Computed values

3R-MoS2 (R3m), Sc on Mo's site; r2SCAN+rVV10 with HSE06 band edges (remark: this method missed its lab check); highest stable charge q: 0.00 e
Si/Ti-terminated TiSi(210) surface covered by a layer of N atoms, axes b < c < a, 10.3 N atoms/nm²; r2SCAN+rVV10 on rescaled rev-vdW-DF2 geometries (remark: the same calculation in rev-vdW-DF2 missed its lab check on pure metals; the layer reconstructs the surface, and other reconstructions may be lower; metastable, as a structure with one of the layer's atoms under the surface lies lower); reaction energy per N atom for NH3(g) → N* + 3/2 H2(g), negative if exothermic: -0.16 eV
bulk InF3 (R-3c), etch reaction InF3(s) + 2 CH3CN(g) → InF3(CH3CN)2(g); r2SCAN+rVV10; ΔE_overall per atom removed: 1.82 eV
hydroxylated α-Al2O3(0001) (15.3 bridging OH/nm²), band of the O-H stretch of hydrogen-bonded OH bonded to two Al (2 modes per cell) at the reacting site before the step O-H* + (O)2HfCl2* → (O)3HfCl* + HCl (earlier: HfCl4 binds at O-H and loses Cl as HCl, then the grafted group loses Cl as HCl to another O-H), lateral cell size 1.4 nm²; r2SCAN+rVV10; mean length of the bonds involved in the stretch: 0.971 Å; bond-projected interatomic force constant in Cartesian coordinates: 44.6 eV/Å²; d(H···Cl/O): 2.18 Å
alpha-AlF3 (R-3c), Bi on Al's site; r2SCAN with HSE06 band edges (remark: spin-orbit coupling matters here, and is left out; an unsure finite-size correction; the carriers may be the host's own; a charge may not be stable; the host's gap may be too narrow); ε(2+/+) − Ev: 1.45 eV; Ec − ε(2+/+): 9.06 eV
Os (P63/mmc, #194), fluorine hopping between interstitial positions, along [001], where transport is fastest, 1 bar F2 atmosphere, treated as an ideal dilute solution without compound formation; RPBE + harmonic transition-state theory on rescaled r2SCAN geometries and vibrations (remark: not checked against measurements; reaching this path from the most stable site may cost more); base-10 logarithm of the permeability in atoms per meter per second at 100 °C: -68.2; base-10 logarithm of the permeability in atoms per meter per second at 400 °C: -29.7; base-10 logarithm of the permeability in atoms per meter per second at 800 °C: -11.8
amorphous gallium-zinc oxide (1:1 Ga:Zn), O atom (bonded to 1 Ga and 2 Zn; 2.47 Å from the defect) at an O vacancy holding one H (charge -1; as H on metal; the missing O was bonded to 2 Ga and 2 Zn; nearest metals Ga at 1.1 Å, Ga at 1.7 Å, Zn at 2.3 Å, Zn at 2.4 Å and Zn at 3.5 Å); LAK on r2SCAN geometries (remark: such values missed their lab check; a learned potential made the glass; metals trap two of the electrons); NQCC C_Q for ¹⁷O: 4.10 MHz
rutile TiO2 with 1 Pb for Ti and 2 F for O in 16 formula units, lowest arrangement found, stress-free, space group C2; DD-PBE0 on r2SCAN+rVV10 geometries (remark: not checked against measurements; the rutile cell can't hold a distortion that may lower it); theoretical VBM–CBM gap: 1.78 eV